Calculated properties

Task: estimate the r²SCAN molecular dynamics result for one impact of a neutral 5 eV H atom on fluorinated monoclinic HfO₂(1̄11) at a coverage of 18.3 F nm⁻² (incident along the normal, aimed at a point 0.1 Å from the highest Hf atom, on a line that passes 0.54 Å from F 1.8 Å above the top and 0.10 Å from Hf at the top, slab at 0 K, depths below the host's highest atom, negative above it) (remark: one trajectory, not a mean).
Answer: distance from the impinging particle to its closest neighbor after 11.8 fs of simulation time 1.40 Å, distance from the impinging particle to its closest neighbor after 14 fs of simulation time 1.86 Å, distance from the impinging particle to its closest neighbor after 21 fs of simulation time 1.90 Å, distance from the impinging particle to its closest neighbor after 27.9 fs of simulation time 1.42 Å, distance from the impinging particle to its closest neighbor after 34.8 fs of simulation time 2.17 Å and distance from the impinging particle to its closest neighbor after 41.4 fs of simulation time 3.04 Å

Task: estimate the r²SCAN molecular dynamics result for one impact of a neutral 8 eV He atom on clean (100) surface of tungsten (incident along the normal, on a line that passes 0.19 Å from W 1.5 Å below the top and 0.21 Å from W 4.7 Å below the top, slab at 0 K, depths below the host's highest atom, negative above it) (remark: one trajectory, not a mean).
Answer: distance from the impinging particle to its closest neighbor after 0.7 fs of simulation time 3.52 Å, distance from the impinging particle to its closest neighbor after 4 fs of simulation time 3.02 Å, distance from the impinging particle to its closest neighbor after 7.4 fs of simulation time 2.60 Å, distance from the impinging particle to its closest neighbor after 11.1 fs of simulation time 2.28 Å, distance from the impinging particle to its closest neighbor after 15.3 fs of simulation time 1.76 Å and distance from the impinging particle to its closest neighbor after 20.1 fs of simulation time 1.34 Å

Task: estimate the r²SCAN molecular dynamics result for one impact of a neutral 25 eV Ar atom on initially clean Si(100)-p(2×2) buckled-dimer surface with Cl at a coverage of 10.2 × 10¹⁴ cm⁻² (incidence: normal, impact parameters: 1.95 Å (Cl, 1.1 Å deep) and 1.75 Å (Si, 4.3 Å deep), slab temperature: 0 K, depth origin: topmost host atom, positive downward) (remark: one trajectory, not a mean).
Answer: distance from the impinging particle to its closest neighbor after 1.2 fs of simulation time 3.70 Å, distance from the impinging particle to its closest neighbor after 7.1 fs of simulation time 3.17 Å, distance from the impinging particle to its closest neighbor after 13 fs of simulation time 2.69 Å, distance from the impinging particle to its closest neighbor after 19.1 fs of simulation time 2.32 Å, distance from the impinging particle to its closest neighbor after 25.5 fs of simulation time 2.15 Å and distance from the impinging particle to its closest neighbor after 32.4 fs of simulation time 2.28 Å

Task: estimate the r²SCAN molecular dynamics result for one impact of a neutral 6.8 eV Xe atom on clean (111) surface of platinum (30° off normal, 0 K slab, initial line of flight 1.38 and 1.12 Å from two Pt atoms of the top layer, depth z positive into the slab from the outermost host atom) (remark: one trajectory, not a mean).
Answer: distance from the impinging particle to its closest neighbor after 1.3 fs of simulation time 4.45 Å, distance from the impinging particle to its closest neighbor after 24 fs of simulation time 3.77 Å, distance from the impinging particle to its closest neighbor after 44.4 fs of simulation time 3.17 Å, distance from the impinging particle to its closest neighbor after 65 fs of simulation time 2.60 Å, distance from the impinging particle to its closest neighbor after 87.8 fs of simulation time 2.17 Å and distance from the impinging particle to its closest neighbor after 93.5 fs of simulation time 2.15 Å